With BSE on r2SCAN, we obtain for NO2F (nitryl fluoride) in Cmc21 a linear dichroism in F K-edge XAS of 10.81 Mb and an E_CBM − E_peak for the first F K-edge XANES peak (BSE) of 6.3 eV.